Computed values

Calculations on InAlO₃ (R3c) with DFT (PBE) yield a lowest optical-branch frequency at the BZ center (negative for an imaginary mode) of 140.6 cm-1 and a direction-averaged optical dielectric constant of 4.227.
With DFT (PBEsol), we obtain for AuAg6 (R-3) a lowest optical-branch frequency at the BZ center (negative for an imaginary mode) of 83.96 cm-1.
With PET-OMat-S (machine-learned potential), we obtain for Ni₂GeSi (Pmn2₁) a lowest optical-branch frequency at the BZ center (negative for an imaginary mode) of 122.5 cm-1.
Calculations on Ti₂CuAl (Pmmm) with SevenNet-l3i5 (machine-learned potential) yield a lowest optical-branch frequency at the BZ center (negative for an imaginary mode) of 126.7 cm-1.
Calculations on TiPdSi₂ (Pmc2₁) with DFT (PBEsol) yield a lowest optical-branch frequency at the BZ center (negative for an imaginary mode) of 92.08 cm-1.
With MACE-MPA-0 (machine-learned potential), we obtain for Zr₂Ti₂NbN₅ (C2/m) a lowest optical-branch frequency at the BZ center (negative for an imaginary mode) of 99.17 cm-1.
With EAM (force field), we obtain for Pt₃Ag₂ (C2/m) a lowest optical-branch frequency at the BZ center (negative for an imaginary mode) of 98.71 cm-1.
Calculations on Ti3Pt3Ge2Si (I-4m2) with PET-OMat-S+D3(BJ) (machine-learned potential) yield a lowest optical-branch frequency at the BZ center (negative for an imaginary mode) of 87.05 cm-1.